| Crystal | Space group | System | Theory | Remark | Result |
|---|---|---|---|---|---|
| gaseous AlMe(OiPr) | - | name: isopropoxo(methyl)aluminium | ωB97M-V//ωB97X-D3(BJ) | - | change in the cation's energy on relaxing from the neutral's geometry -1.00 eV; change in the anion's energy on relaxing from the neutral's geometry -0.28 eV |
| gaseous IrCp(C4H6)⁻ | - | doublet, rearranged, anion of: (butadiene)(cyclopentadienyl)iridium | ωB97X-D3(BJ) | the ion is at best metastable | Hirshfeld charge on the Ir atom 0.01 e; Hirshfeld spin population on the Ir atom 0.73 |
| amorphous In-Ga oxide (In:Ga = 1:1) | - | O atom (bonded to 2 In and 1 Ga at 1.87 to 2.11 Å), defect-free, quenched sample 4 | LAK on r2SCAN geometries | such values missed their lab check; a learned potential made the glass | quadrupole coupling C_Q of ¹⁷O 6.01 MHz |
| gallium antimonide (GaSb) | F-43m | cleavage fracture on (110) planes | DFT-r2SCAN | this method missed its lab check; leaves out plastic flow and lattice trapping | Griffith mode-I fracture toughness (lowest over the crack front's directions) 0.307 MPa m^0.5; Griffith mode-I fracture toughness (highest over the crack front's directions) 0.329 MPa m^0.5 |